| Crystal | Case | Method | Remark | Result |
|---|---|---|---|---|
| amorphous SiO2 with 4.1 OH per nm² | reaction O-[C5H10F3Si]* + HfCl4 → O-HfCl3* + [C5H10F3Si]Cl at a full inhibitor layer of (dimethylamino)dimethyl(3,3,3-trifluoropropyl)silane (bound by SiMe2(C2H4CF3)(NMe2) + H* → SiC5H10F3* + C2H7N; 2.1 per nm²), 1.45 nm² cell | HSE06-D3(BJ)//r2SCAN+rVV10 | not checked against measurements; one patch of a glass that a learned potential made; the slab has a lower form | transition-state energy relative to the separated reactants 1.41 eV; ΔE‡ (from the adsorbed state) 2.03 eV; reaction energy from the separated reactants to the adsorbed products -0.18 eV; ΔE, separated reactants → separated products 0.48 eV |
| clean W(110) surface | reaction Ru(EtCp)2 → Ru(EtCp)* + EtCp* (Ru(EtCp)2 = bis(ethylcyclopentadienyl)ruthenium) at a full inhibitor layer of butanethiol (bound by BuSH → C4H9S* + ½ H2; 6.1 per nm²), supercell area 1.48 nm², p_gas = 10 Pa | transition-state theory on r2SCAN+rVV10 | not checked against measurements; from a constrained structure, not a true saddle; the final products' energy is unknown; the inhibitors move aside, over an unknown barrier; with estimated vibrations | log10 of the net turnover frequency in s⁻¹ at 150 °C, neglecting competing reactions -118.0; log10 of the net turnover frequency in s⁻¹ at 250 °C, neglecting competing reactions -95.8; log10 of the net turnover frequency in s⁻¹ at 350 °C, neglecting competing reactions -80.7 |
| bare TiN(100) | reaction C2H5S* → C2H5* + S* at a full inhibitor layer of diethyl disulfide (bound by Et2S2 → 2 C2H5S*; 2.8 per nm²), 1.78 nm² cell | r2SCAN+rVV10 | this method missed its lab check on layers' densities and losses; the products may lie far above their lowest places | reaction energy before product desorption 1.30 eV |
| clean Cu(111) surface | reaction C5H7N2* + H2O → IMe + OH* at a full inhibitor layer of 1,3-dimethylimidazol-2-ylidene (bound by IMe → C5H7N2* + ½ H2; 3.4 per nm²), 1.48 nm² surface unit cell | r2SCAN+rVV10 | - | QTAIM charge of the reacting O atom at the transition state -1.18 e; QTAIM charge of the reacting H atom at the transition state 0.49 e |